DFT results

- ordered GaTe₀.₁₂₅Se₀.₈₇₅ (#156), neutral vacancy on the gallium sublattice (site 1 of 8), simulation box of 48 atoms: PBE+D3(BJ) mean outward shift of the defect site's first shell of neighbours -0.608 Å, largest shift of a host atom 1.198 Å
- hexagonal La₂O₂S, neutral vacancy on the oxygen sublattice, simulation box of 30 atoms: PBEsol mean outward shift of the defect site's first shell of neighbours 0.099 Å, largest shift of a host atom 0.100 Å
- galena (PbS), neutral vacancy on the lead sublattice, simulation box of 32 atoms: PBE mean outward shift of the defect site's first shell of neighbours 0.070 Å, largest shift of a host atom 0.079 Å
- CdCl2-type Br₂Cd, neutral vacancy on the cadmium sublattice, simulation box of 36 atoms: PBE+D3(BJ) mean outward shift of the defect site's first shell of neighbours 0.012 Å, largest shift of a host atom 0.064 Å